Computed values

Mg3 Te4 Zn1 (P-43m, #215) was studied in PET-OMAD-S (machine-learned potential), where its cell volume per atom equals 31.9 Å^3/atom. Mo1 Ru1 Si1 (I4mm, #107) was studied in r2SCAN, where its cell volume per atom equals 13.5 Å^3/atom.